Calculations on SrCaMgP2 in Cmc21 with DFT (PBEsol) yield a hole eff. mass (directional harmonic avg.) of 0.433 mₑ, a GH of 31.97 GPa, a Young's modulus (Voigt–Reuss–Hill average) of 78.55 GPa, a Hill-averaged Poisson ratio of 0.228, an isotropic aggregate VP of 5.567 km/s and a vt (polycrystal) of 3.303 km/s.

Calculations on In2ZrBr6 in R-3 with TASK (remark: doubtful) yield a hole eff. mass (directional harmonic avg.) of 1.162 mₑ.

With optB88-vdW, we obtain for LiZnPO4 in I-4 a hole eff. mass (directional harmonic avg.) of 3.056 mₑ.

Calculations on NaMg2AlSeS3 in Cm with hybrid DFT (HSE06) (remark: doubtful) yield a hole eff. mass (directional harmonic avg.) of 1.715 mₑ.